1. P on Si's site near the interface of HfO2 on Si(001), 0.4 Å into the Si from interface 1, the upper (001) face of Si against HfO2: HISS (remark: one site in one model; shallow levels aren't counted; includes a wider rearrangement of the stack) stable charge with the Fermi level at the VBM of Si 1 e, stable charge with the Fermi level at the CBM of Si -1 e